Simulation summary

When the band of the symmetric Ge-O stretch of OH bonded to Ge (one mode per cell) at the reacting site before the step Ge-O-H* + HfCl4 → Ge-O-HfCl3* + HCl (earlier: GeCl4 binds at O-H and loses Cl as HCl, then H2O replaces the grafted group's Cl with OH, releasing HCl (three times)) on hydroxylated α-cristobalite SiO2(101) (single silanols, 4.9 OH/nm²) (1.6 nm² supercell) is calculated with r2SCAN+rVV10, the ⟨d⟩ of the stretching bonds is 1.766 Å and the Cartesian harmonic force constant k coupling the two atoms along their bond is 21.7 eV/Å².